Calculations on TaNi12Ge3 [P4/mmm] with r²SCAN yield a real part of the dielectric constant at a wavelength of 633 nm of -12 and an absorptive part ε$_2$ of the complex permittivity for 633 nm light of 28.

Calculations on ZnPt$_2$RhMg$_2$Y$_3$ [#38] with r²SCAN yield a real part of the dielectric constant at a wavelength of 633 nm of -7.4 and an absorptive part ε$_2$ of the complex permittivity for 633 nm light of 13.

Calculations on InIrLa$_2$ [#63] with r²SCAN yield a real part of the dielectric constant at a wavelength of 633 nm of -0.78 and an absorptive part ε$_2$ of the complex permittivity for 633 nm light of 13.

Calculations on In$_2$Au$_4$AgCa [#166] with r²SCAN yield a real part of the dielectric constant at a wavelength of 633 nm of -17 and an absorptive part ε$_2$ of the complex permittivity for 633 nm light of 11.

Calculations on Mg7Cu [P-6m2] with r²SCAN yield a real part of the dielectric constant at a wavelength of 633 nm of -34 and an absorptive part ε$_2$ of the complex permittivity for 633 nm light of 14.

Calculations on AlAuCaSr [#38] with r²SCAN yield a real part of the dielectric constant at a wavelength of 633 nm of -8.5 and an absorptive part ε$_2$ of the complex permittivity for 633 nm light of 8.9.

Calculations on Y$_3$La$_3$CaSe$_8$ [#166] with r2SCAN+rVV10 yield a real part of the dielectric constant at a wavelength of 633 nm of 1.5 and an absorptive part ε$_2$ of the complex permittivity for 633 nm light of 2.2.

With r²SCAN, we obtain for Zn$_3$Pt$_4$CaSr$_2$ [#115] a real part of the dielectric constant at a wavelength of 633 nm of -3.2 and an absorptive part ε$_2$ of the complex permittivity for 633 nm light of 15.

With r²SCAN, we obtain for Zn$_9$IrRh$_2$ [#2] a real part of the dielectric constant at a wavelength of 633 nm of -2.4 and an absorptive part ε$_2$ of the complex permittivity for 633 nm light of 18.

Calculations on Al$_4$CuCa [#63] with r²SCAN yield a real part of the dielectric constant at a wavelength of 633 nm of -3.9 and an absorptive part ε$_2$ of the complex permittivity for 633 nm light of 33.

Calculations on La4CoCu [P21/m] with r²SCAN yield a real part of the dielectric constant at a wavelength of 633 nm of -7.2 and an absorptive part ε$_2$ of the complex permittivity for 633 nm light of 20.

With r²SCAN, we obtain for Zn$_6$RhMg [#191] a real part of the dielectric constant at a wavelength of 633 nm of -6.6 and an absorptive part ε$_2$ of the complex permittivity for 633 nm light of 30.

Calculations on AgMg$_4$Ba [#51] with r²SCAN yield a real part of the dielectric constant at a wavelength of 633 nm of -12 and an absorptive part ε$_2$ of the complex permittivity for 633 nm light of 16.

Calculations on Y2TiMnSi2 [P-4m2] with r²SCAN yield a real part of the dielectric constant at a wavelength of 633 nm of 5.7 and an absorptive part ε$_2$ of the complex permittivity for 633 nm light of 16.

With r²SCAN, we obtain for AuZrSb$_2$ [#38] a real part of the dielectric constant at a wavelength of 633 nm of -1.2 and an absorptive part ε$_2$ of the complex permittivity for 633 nm light of 19.

Calculations on Y3Au2In9 [Immm] with r²SCAN yield a real part of the dielectric constant at a wavelength of 633 nm of -5.4 and an absorptive part ε$_2$ of the complex permittivity for 633 nm light of 28.

With r²SCAN, we obtain for Zr3Te [P4/mmm] a real part of the dielectric constant at a wavelength of 633 nm of 1.9 and an absorptive part ε$_2$ of the complex permittivity for 633 nm light of 21.

Calculations on Ga$_8$Pt$_3$La$_3$ [#12] with r²SCAN yield a real part of the dielectric constant at a wavelength of 633 nm of -2.2 and an absorptive part ε$_2$ of the complex permittivity for 633 nm light of 25.

With r2SCAN+rVV10, we obtain for Ag2AuSnTe4 [I-42m] a real part of the dielectric constant at a wavelength of 633 nm of 3.2 and an absorptive part ε$_2$ of the complex permittivity for 633 nm light of 5.4.

Calculations on PtPdTi$_2$ [#123] with r²SCAN yield a real part of the dielectric constant at a wavelength of 633 nm of -7.0 and an absorptive part ε$_2$ of the complex permittivity for 633 nm light of 18.

Calculations on Sn$_2$Ba$_2$As$_2$P [#12] with r2SCAN+rVV10 yield a real part of the dielectric constant at a wavelength of 633 nm of 12 and an absorptive part ε$_2$ of the complex permittivity for 633 nm light of 11.

With r²SCAN, we obtain for In$_4$AgIr [#140] a real part of the dielectric constant at a wavelength of 633 nm of -5.1 and an absorptive part ε$_2$ of the complex permittivity for 633 nm light of 12.

With r²SCAN, we obtain for RhCoSc$_2$ [#123] a real part of the dielectric constant at a wavelength of 633 nm of 2.2 and an absorptive part ε$_2$ of the complex permittivity for 633 nm light of 12.

With r²SCAN, we obtain for Al$_2$CuSrSi [#107] a real part of the dielectric constant at a wavelength of 633 nm of 12 and an absorptive part ε$_2$ of the complex permittivity for 633 nm light of 16.

With r²SCAN, we obtain for Pd$_3$Sr$_2$Si$_2$ [#12] a real part of the dielectric constant at a wavelength of 633 nm of -1.5 and an absorptive part ε$_2$ of the complex permittivity for 633 nm light of 10.

With r2SCAN+rVV10, we obtain for Pd$_3$La$_4$Sb$_8$ [#115] a real part of the dielectric constant at a wavelength of 633 nm of -1.9 and an absorptive part ε$_2$ of the complex permittivity for 633 nm light of 9.3.

Calculations on In$_4$Mg$_2$Sc [#65] with r²SCAN yield a real part of the dielectric constant at a wavelength of 633 nm of -9.6 and an absorptive part ε$_2$ of the complex permittivity for 633 nm light of 21.

Calculations on GaTa$_6$Sb [#200] with r²SCAN yield a real part of the dielectric constant at a wavelength of 633 nm of 3.6 and an absorptive part ε$_2$ of the complex permittivity for 633 nm light of 28.

With r²SCAN, we obtain for fluorite-type Al$_2$Pt a real part of the dielectric constant at a wavelength of 633 nm of -16 and an absorptive part ε$_2$ of the complex permittivity for 633 nm light of 4.7.

With r²SCAN, we obtain for RuNi$_2$La$_2$ [#15] a real part of the dielectric constant at a wavelength of 633 nm of 3.4 and an absorptive part ε$_2$ of the complex permittivity for 633 nm light of 29.

With r²SCAN, we obtain for InSc$_3$P [#221] a real part of the dielectric constant at a wavelength of 633 nm of 3.1 and an absorptive part ε$_2$ of the complex permittivity for 633 nm light of 31.

Calculations on AlMg$_{15}$ [#187] with r²SCAN yield a real part of the dielectric constant at a wavelength of 633 nm of -33 and an absorptive part ε$_2$ of the complex permittivity for 633 nm light of 10.